First-principles data

| compound | symmetry | case | theory | theoretical E_gap [eV] |
|---|---|---|---|---|
| Ba2AgSbO6 | I4/m | (100) surface, 5.6 Å film | vdW-DF-cx | 0.19 |